Computed values

We ran TASK on an O vacancy near the interface of amorphous Al2O3 on amorphous InGaZnO4 (1.2 Å into the amorphous Al2O3 from interface 1) (remark: one site in one model; one charge is only metastable; the defect moves or rebonds away from this site; includes a wider rearrangement of the stack; a lower structure may be missing; the same calculation in HSE06 missed its lab check) and found that its E(+2/+1) − EV, with EV of amorphous InGaZnO4 is 3.14 eV.
When Cu on Ga's site near the interface of amorphous SiO2 on amorphous InGaZnO4 (2.8 Å into the amorphous InGaZnO4 from interface 1) is calculated with HISS (remark: one site in one model; a metastable level in HSE06; involves a charge at which the stack's own anions bond to each other), the E(+1/0) − EV, with EV of amorphous InGaZnO4 is 1.73 eV.